First-principles data

Pb$_{5}$Ta$_{4}$O$_{15}$ [P-3c1, trigonal]; r²SCAN; Wulff-averaged surface energy 0.53 J/m^2; percentage area of the main crystallographic form in the equilibrium habit 52 %; flatness of the crystal's equilibrium form 2.39; equilibrium crystal shape (ECS) elongation 1; sphericity of the equilibrium crystal shape 0.79; E$_{form}$ (5 nm NP) -2.317 eV/atom
Cs$_{2}$Sc$_{6}$S$_{9}$ [P-31m, trigonal]; r²SCAN+rVV10 (remark: with most of the surface rearranged); Wulff-averaged surface energy 0.54 J/m^2; percentage area of the main crystallographic form in the equilibrium habit 55 %; flatness of the crystal's equilibrium form 1.52; equilibrium crystal shape (ECS) elongation 1; sphericity of the equilibrium crystal shape 0.84; E$_{form}$ (5 nm NP) -1.983 eV/atom
α-Al2O3 [R-3c]; r²SCAN; Wulff-averaged surface energy 1.99 J/m^2; percentage area of the main crystallographic form in the equilibrium habit 43 %; flatness of the crystal's equilibrium form 1.04; equilibrium crystal shape (ECS) elongation 1; sphericity of the equilibrium crystal shape 0.94; E$_{form}$ (5 nm NP) -3.174 eV/atom [experiment: mean surface energy = 1 J/m² (from equilibrium with liquid nickel, sessile drop)]
La$_{2}$Zr$_{3}$N$_{6}$ [C2/m, monoclinic]; r²SCAN; Wulff-averaged surface energy 0.90 J/m^2; percentage area of the main crystallographic form in the equilibrium habit 54 %; flatness of the crystal's equilibrium form 1.04; equilibrium crystal shape (ECS) elongation 1.02; sphericity of the equilibrium crystal shape 0.86; E$_{form}$ (5 nm NP) -1.562 eV/atom